First-principles data

Crystal  Symmetry  System  Functional  Calculated offset of the absorption edge above E_g [eV]  Spread of the absorption onset energy E_onset between polarisations [eV]  Absorption coefficient at 589 nm [per μm]  Theoretical maximum solar cell efficiency for a film 500 nm thick [%]  RI at 589 nm  589 nm birefringence
Ra3Cd2O3S2  R3m  gap: HSE06, wavelength: 589, thickness: 500  an independent-particle absorption spectrum (r2SCAN+rVV10, shifted to HSE06's gap)  0.33  0.03  0.00  4.7  2.21  0.145